First-principles data

| Crystal | Symmetry | System | Method | Remark | Result | measured |
|---|---|---|---|---|---|---|
| Sb4Se4TeS | No. 10 | biaxial ε∥ = -1%, (001) plane | r²SCAN+D3(BJ) | - | energy relative to the unstrained cell 1.619 meV/atom; mean in-plane stress, positive in tension -0.950 GPa | - |
| InGa3SbAs3 | Pm | - | r²SCAN | doubtful: the gap is so narrow that the bands may be inverted | hole mass (harmonic mean over directions) 0.052 m_e | - |
| theta-Al2O3 | C2/m | +2.4% uniaxial strain along [100], other dimensions held | MS2 | - | calculated band gap 4.92 eV | unstrained Al2O3 (θ, C2/m): band gap 7.4 eV |
| Hg4S3Te | Pmn21 | - | LDA | doubtful: it includes the strain energy of another functional's geometry | formation energy -0.19 eV per atom | - |
| Cs2NaLiMn2Te4 | No. 21 | - | HSE06 | not the ground state | net magnetic moment 1.00 μB per atom | - |
| Ca2Pb3O8 | No. 12 | - | HSE06 | - | calculated smallest direct gap 2.651 eV | - |
| TiF | No. 166 | biaxial ε∥ = +1%, (0001) plane | rVV10 | - | energy relative to the unstrained cell 1.876 meV/atom; mean in-plane stress, positive in tension 2.329 GPa | - |
| BaMgSb | I4/mmm | - | GGA-PBEsol | - | elastic constant C33 70.02 GPa; elastic constant C44 16.22 GPa; Poisson's ratio (Hill average) 0.227; longitudinal speed of sound in a polycrystal 3.651 km/s; transverse speed of sound in a polycrystal 2.170 km/s; elastic Debye temperature 226.2 K | - |
| ScAu4Zn3 | No. 123 | - | PET-OMAD-S (machine-learned potential) | - | shear modulus (Hill average) 24.61 GPa; Young's modulus (Hill average) 69.15 GPa; elastic constant C11 172.7 GPa; elastic constant C12 74.45 GPa; elastic constant C13 116.7 GPa; elastic constant C33 129.9 GPa | - |
| Fe6AlGaGe4 | Immm | - | r²SCAN+rVV10 | - | net magnetic moment 0.99 μB per atom | - |
| PbC2O4 | C2/c | - | HLE17 | - | calculated smallest direct gap 3.569 eV | - |
| YFI2 | P63/mmc | +3% biaxial strain in the (11-20) plane, other dimensions held | DD-RSH-CAM | - | calculated band gap 4.67 eV | - |
| Au4Cu3 | No. 139 | - | LDA | - | density of states within about 0.2 eV of the Fermi level 0.299 states/eV per atom | - |
| AgPbBrCl2 | No. 6 | - | HSE06 | - | highest zone-centre vibration of the computed cell 198.4 cm⁻¹; energy of mixing from AgPbBr3 and AgPbCl3 in the Pm structure 1.188 meV/atom | - |
| ZnGa2S2Te2 | No. 1 | - | r²SCAN | - | mean electron effective mass 0.19 electron masses | - |
| Ag5F4Br | I4/m | - | HSE06 | - | calculated band gap 1.52 eV | - |
| ZrAgCu4 | No. 216 | - | PET-OMat-S (machine-learned potential) | - | formation energy -0.16 eV per atom | - |
| In2GaAlP4 | No. 8 | - | GGA-PBEsol | doubtful | static dielectric constant 12.8 | - |
| MgIrGa | I4mm | -1% biaxial strain in the (001) plane | PET-OMat-S (machine-learned potential) | - | lowest optical phonon at the zone centre (negative if imaginary) 166.2 cm⁻¹ | - |
| NiAs2 | No. 15 | - | LDA | - | calculated smallest direct gap 0.462 eV | NiAs2 (β, rammelsbergite, marcasite type, Pnnm): band gap 0.05 eV (ceramic, thermal gap, approximate, from data at 400-500 K, resistivity vs temperature) |
| LiZn2GaSe4 | I-42m | - | SevenNet-l3i5 (machine-learned potential) | - | shear modulus (Hill average) 18.01 GPa; Young's modulus (Hill average) 47.47 GPa; elastic constant C11 57.27 GPa; elastic constant C12 34.59 GPa; elastic constant C13 37.11 GPa; elastic constant C33 59.84 GPa | - |
| AgHg2InSe4 | No. 8 | - | GGA-PBEsol | - | shear modulus (Hill average) 13.66 GPa; Young's modulus (Hill average) 37.29 GPa; highest zone-centre vibration of the computed cell 208.3 cm⁻¹; Poisson's ratio (Hill average) 0.365; longitudinal speed of sound in a polycrystal 3.037 km/s; transverse speed of sound in a polycrystal 1.400 km/s | - |
| Ta2N | No. 194 | - | r²SCAN+rVV10 | - | formation energy -0.84 eV per atom | Ta2N (phase not stated): formation enthalpy -270.9 kJ/mol, or -0.9359 eV/atom (298 K) |
| Li2Al2S3Se | No. 5 | - | r²SCAN+D3(BJ)-ATM | doubtful | hole mass (harmonic mean over directions) 0.759 m_e | - |